Calculated properties

In the lab, bulk In0.5Ga0.5P (phase not stated) shows a band gap of 1.8 eV. With HSE06@PBE, we obtain for chalcopyrite In$_{0.5}$Ga$_{0.5}$P(110) (I$\bar{4}$2d, tetragonal) (thickness t = 8.0 Å) a calculated band-gap energy of 1.94 eV.

With PBE, we obtain for a neutral vacant gold site (Va_Au) (4-fold site) in tetragonal CsAuBr₃ (30-atom cell, chemical potentials of the pure elements) a ΔE$_f$ of 1.11 eV.

With PBE+D3(BJ), we obtain for a sheet of ZrTi2SnTe8 (P2/m) (3 layers) a calculated band-gap energy of 0.00 eV.

With rev-vdW-DF2, we obtain for Bi substituting for Mo in ZrMoS4 (P-6m2) (1 in 4) a DOS within ~0.4 eV of E$_F$ of 0.405 states/eV per atom.